Simulation summary

Crystal	System	Functional	Remark	Electron affinity χ [eV]
ordered WTe$_{1.5}$S$_{0.5}$	sheet	HSE06@PBE	doubtful	3.04
SnSSe	sheet	DFT-PBE	-	5.07
AlBN$_{2}$	sheet	DFT-PBE	-	1.79
InSbSTe$_{2}$	sheet, with the lattice vectors of BiSbSTe$_{2}$	DFT (r2SCAN)	doubtful	5.11
ZrSSe	sheet, with the lattice vectors of PtSSe	DFT-PBE	-	5.22
BiAs$_{3}$Se$_{2}$Te$_{4}$	sheet	DFT (LDA)	doubtful	4.80
BiSbTa$_{2}$O$_{4}$S$_{4}$	sheet	hybrid DFT (HSE06)	doubtful	3.70
gallium(II) sulfide (GaS)	sheet	HSE06@PBE	-	3.44
BiSbSe$_{3}$	sheet, biaxial in-plane strain ε = +2.4%	DFT-PBEsol	-	5.37
ordered In$_{0.5}$Ga$_{0.5}$Se	sheet, uniaxially strained by -1% along a shortest lattice vector	DFT-PBEsol	doubtful	4.39
SnHf$_{2}$S$_{6}$	sheet	DFT-PBEsol	-	5.50
BiSbSeTe$_{2}$	sheet	DFT-PBEsol	doubtful	4.25
BiSbSe$_{2}$Te	sheet, biaxial in-plane strain ε = +2.25%	DFT (LDA)	-	5.23
Zn$_{2}$PBr	sheet, uniaxially strained by +0.75% along a shortest lattice vector	r2SCAN+D3(BJ)	doubtful	3.68
indium aluminum gallium sulfide In4AlGaS6	sheet	HSE06@PBE	doubtful	3.94
antimony telluride (Sb$_{2}$Te$_{3}$)	sheet, +4% in-plane uniaxial strain perpendicular to the shortest lattice vector	HSE06@PBE	-	3.82
WSSe	sheet, biaxial in-plane strain ε = +1.5%	MS2	doubtful	4.35
Bi2Sb2SeTe5	sheet, +3% uniaxial strain along a shortest lattice vector	HSE06+D3(BJ)	-	4.58
GeSb2Se2Te2	sheet, -0.75% biaxial strain in its plane	HSE06@PBE	doubtful	4.96
BiSbTe$_{3}$	sheet	DFT-PBE	-	4.44
WSeTe	sheet, biaxial in-plane strain ε = +4.5%	DFT (r2SCAN)	doubtful	3.98
hafnium diselenide (HfSe$_{2}$)	sheet, biaxial in-plane strain ε = +0.8%	DFT-PBEsol	-	5.01
PtSnSe$_{4}$	sheet, +2.4% in-plane uniaxial strain perpendicular to the shortest lattice vector	DFT (LDA)	-	4.84
PtSnZr$_{2}$Se$_{8}$	sheet	revPBE	-	5.06
BiSbIBr5	sheet	HSE06@PBE	doubtful	4.10
MgSnO$_{2}$	sheet	DFT (r2SCAN)	doubtful	0.89
lead selenide (PbSe)	sheet	DFT-PBE	doubtful	2.75
CdSeMoO$_{6}$	sheet	HSE06@PBE	-	4.59
Bi3Sb3Se2STe6	sheet, +4.5% uniaxial strain in its plane, at right angles to a shortest lattice vector	hybrid DFT (HSE06)	doubtful	5.10
HfSSe	sheet	DFT-PBE	-	4.98
BiSnSbTe$_{4}$	sheet, biaxial in-plane strain ε = +3%	DFT (r2SCAN)	doubtful	4.74
Bi3SbTe6	sheet, -1.2% uniaxial strain along a shortest lattice vector	revPBE+D3(BJ)	-	4.11